{"formula": "tetragonal ZrSi₂PoO₈", "sg": "I-4m2", "xc": "DFT (r2SCAN)", "atomic volume [Å^3/atom]": 12}
{"formula": "orthorhombic Ba₄PdTe₅", "sg": "Immm", "xc": "r2SCAN+rVV10", "atomic volume [Å^3/atom]": 39}
{"formula": "PbCdF4", "sg": "P2/c", "xc": "DFT (r2SCAN)", "atomic volume [Å^3/atom]": 16}
{"formula": "orthorhombic MgCoAs", "sg": "Pnma", "xc": "DFT-PBEsol", "atomic volume [Å^3/atom]": 14}